We ran GGA-PBE on BeY2As2Te (P-6m2) and found that its CBM effective mass is 0.56 mₑ. When CaSrTi2O6 (Pmm2) is calculated with r²SCAN, the CBM effective mass is 0.65 mₑ. We ran GGA-PBE on TiMg2SiO6 (R3) and found that its CBM effective mass is 2.13 mₑ. We ran GFN1-xTB (tight binding) on AuAg3Cl4 (P-43m) and found that its CBM effective mass is 0.79 mₑ. We ran GGA-PBE on rock-salt RbF ((110)-plane biaxial strain: -2%) and found that its CBM effective mass is 0.48 mₑ. When HfTi3O8 (Immm) (+1.2% biaxial strain in the (001) plane) is calculated with GGA-PBE (remark: doubtful), the CBM effective mass is 1.09 mₑ. We ran r2SCAN+rVV10 on Sc2InAlGaN5 (Cm) (+3% biaxial strain in the (001) plane) and found that its CBM effective mass is 0.58 mₑ. When BaCaTi2O6 (Pm) (at 12 GPa) is calculated with PW91, the CBM effective mass is 0.56 mₑ. We ran GGA-PBE on ScYF6 (P-3m1) (remark: doubtful) and found that its CBM effective mass is 6.29 mₑ. We ran DFT-LDA on NaLi5As2 (P3m1) and found that its CBM effective mass is 0.33 mₑ. We ran GGA-PBEsol on Sn2ZrHfO8 (Pm) and found that its CBM effective mass is 0.60 mₑ. When MoZrLi2O6 (R3) is calculated with AM05, the CBM effective mass is 2.75 mₑ.